Calculated properties

Within DFT (r2SCAN), VCoGa8 (P4/nmm) is found to have a volume of 18 Å³ per atom.